According to OFR2, TiAl2 (Pmmn) (remark: doubtful: it includes the strain energy of another functional's geometry) has a ΔE_f of -0.20 eV atom⁻¹.

At the GGA-PBEsol level, Co2Sn3 (P63/mmc) shows a ΔE_f of -0.08 eV atom⁻¹.

At the SOGGA level, beta-Mn3Al9Si (remark: doubtful) shows a ΔE_f of -0.31 eV atom⁻¹.

According to MACE-MPA-0 (machine-learned potential), monoclinic La2In2Zn2TeSe5 (Pm, no. 6) has a ΔE_f of -1.05 eV atom⁻¹.

According to r2SCAN meta-GGA, rhombohedral La2CuAl6Si4 (R-3m, no. 166) has a ΔE_f of -0.41 eV atom⁻¹.

At the DFT-LDA level, a two-dimensional (2D) nanosheet of monoclinic Ti2VSn2S10 (C2/m, no. 12) (1 layer) (remark: doubtful: it includes the strain energy of another functional's geometry) shows a ΔE_f of -0.93 eV atom⁻¹.

According to GGA-PBEsol, hexagonal Y3NiIn3Sn2 (P-62m, no. 189) has a ΔE_f of -0.62 eV atom⁻¹.

According to HSE06 hybrid DFT, tetragonal YAlO2S (P4mm, no. 99) (remark: doubtful: it includes the strain energy of another functional's geometry) has a ΔE_f of -2.98 eV atom⁻¹.

According to SevenNet-0 (machine-learned potential), KAgCO3 (Ibca) has a ΔE_f of -1.36 eV atom⁻¹.

According to r2SCAN+D3(BJ)-ATM, monoclinic TiMo3S4Se2Te2 (Cm, no. 8) (remark: doubtful: it includes the strain energy of another functional's geometry) has a ΔE_f of -0.84 eV atom⁻¹.

According to PET-OMat-S (machine-learned potential), orthorhombic Ta2Ni5 (Ibam, no. 72) has a ΔE_f of -0.29 eV atom⁻¹.

According to PET-MAD-S 1.6 (machine-learned potential), tetragonal Cd4SeSPo2 (I-4, no. 82) has a ΔE_f of -0.56 eV atom⁻¹.

At the GGA-PBEsol level, monoclinic Ca2PtSi (P21/m, no. 11) shows a ΔE_f of -0.77 eV atom⁻¹.

According to GGA-PBEsol, orthorhombic TaWAs2 (Amm2, no. 38) has a ΔE_f of -0.20 eV atom⁻¹.

According to r2SCAN+D3(BJ), SnPtS2Te2 (Pm) has a ΔE_f of -0.36 eV atom⁻¹.

According to r2SCAN+SOC, orthorhombic HfZrMoSi2 (Cmmm, no. 65) has a ΔE_f of -0.83 eV atom⁻¹.

According to GGA-PBEsol, cubic CaCu3Si4O12 (Im-3, no. 204) has a ΔE_f of -2.09 eV atom⁻¹.

At the r2SCAN+SOC level, orthorhombic La3Ga4 (Immm, no. 71) shows a ΔE_f of -0.75 eV atom⁻¹.

At the SCAN+rVV10 level, trigonal HfTa3C2 (P-3m1, no. 164) (remark: doubtful: it includes the strain energy of another functional's geometry) shows a ΔE_f of -0.64 eV atom⁻¹.

According to r2SCAN+D3(BJ), trigonal Pd2Se3S (P-3m1, no. 164) has a ΔE_f of -0.32 eV atom⁻¹.

At the OFR2 level, SnTe3 (P4/nmm) (remark: doubtful: it includes the strain energy of another functional's geometry) shows a ΔE_f of -0.10 eV atom⁻¹.

At the r2SCAN meta-GGA level, rhombohedral Sc5AgSeS7 (R3m, no. 160) shows a ΔE_f of -1.93 eV atom⁻¹.

According to HSE06 hybrid DFT, Ti2Cr2CN3 (R-3m) (remark: doubtful: it includes the strain energy of another functional's geometry) has a ΔE_f of -0.94 eV atom⁻¹.

According to HSE06 hybrid DFT, Zr4AuAs (P4/mcc) (remark: doubtful: it includes the strain energy of another functional's geometry) has a ΔE_f of -0.69 eV atom⁻¹.

According to optB88-vdW, monoclinic ScGaIn2N4 (Pm, no. 6) has a ΔE_f of -0.64 eV atom⁻¹.

According to GAM, monoclinic BaGaSnSb3 (P21/m, no. 11) has a ΔE_f of -0.20 eV atom⁻¹.

According to SevenNet-0 (machine-learned potential), monoclinic Sr2MgGa2As4 (C2/m, no. 12) has a ΔE_f of -0.74 eV atom⁻¹.

According to r2SCAN meta-GGA, monoclinic Ti4Nb2CN5 (C2/m, no. 12) has a ΔE_f of -1.58 eV atom⁻¹.

At the GGA-PBEsol level, tetragonal TaTi5In2 (I4/mmm, no. 139) shows a ΔE_f of -0.14 eV atom⁻¹.

According to MS1, triclinic K2NaPb2Cl8 (P-1, no. 2) (remark: doubtful: it includes the strain energy of another functional's geometry) has a ΔE_f of -1.43 eV atom⁻¹.

According to HSE06 hybrid DFT, hexagonal HfZrN2 (P-6m2, no. 187) (remark: doubtful: it includes the strain energy of another functional's geometry) has a ΔE_f of -1.78 eV atom⁻¹.

According to GGA-PBEsol, monoclinic In4PAs3 (Cm, no. 8) has a ΔE_f of -0.19 eV atom⁻¹.